{"compound": "Ti5Ru", "space_group": "Cmmm", "system": "+1% uniaxial strain along [100]", "method": "optB86b-vdW", "near-Fermi-level density of states (DOS, window half-width ≈ 0.2 eV) [states/eV per atom]": 1.282}
{"compound": "WAl3", "space_group": "P4/mmm, no. 123", "method": "HSE06", "calculated VBM–CBM gap [eV]": 0.00}